Task: estimate the r2SCAN+U result for Ba4SrMn2O9 (space group P321).
Answer: 5p-projected electron count per Ba site in the occupied bands 5.9, occupied Ba 5p band center relative to the valence band maximum -10.69 eV, 3d-projected electron count per Mn site in the occupied bands 4.8, occupied Mn 3d band center relative to the valence band maximum -3.33 eV, 2p-projected electron count per O site in the occupied bands 5.2 and occupied O 2p band center relative to the valence band maximum -1.61 eV

Task: estimate the r²SCAN result for GaTaF$_{6}$ (gallium tantalum fluoride) (space group Fm$\bar{3}$m, cubic).
Answer: 2p-projected electron count per F site in the occupied bands 5.5 and occupied F 2p band center relative to the valence band maximum -3.75 eV